Computed values

## GaCBr, two-dimensional crystal, bilayer, 0° twist, Br atop C
PBE+D3(BJ)+SOC results
remark: doubtful
density of electronic states g(E) within roughly 0.2 eV on either side of the Fermi level: 0.135 states/eV per atom

## AgIr (P4/mmm), 1 + 1 superlattice
DFT (PBE) results
orientationally averaged unscreened plasma frequency: 7.093 eV
free-carrier plasma energy in the ab plane: 8.092 eV
unscreened plasma frequency along c: 4.470 eV
direction-averaged ρλ: 5.061 10⁻¹⁶ Ω m²
ab-plane ρ × λ: 4.003 10⁻¹⁶ Ω m²
bulk resistivity × MFP, c direction: 10.72 10⁻¹⁶ Ω m²

## AgBaAs (P6_3/mmc)
DFT (PBE) results
stiffness matrix element C44: 25.08 GPa
ν (Hill average): 0.231
v_L (polycrystal): 3.676 km/s
transverse wave speed c_T in a polycrystalline solid: 2.175 km/s
elastic Debye temperature θ_D: 233.8 K

## cubic BaZrO3 (Pm-3m)
PBEsol+SOC results
average electron effective mass: 0.50 mₑ